DFT results

1. C at the (21-31) twin boundary in hcp Ru, one solute atom per 0.93 nm²: r²SCAN (remark: this method missed its lab check) lowest segregation energy, referenced to an interstitial site in bulk Ru (negative values favour segregation) -1.44 eV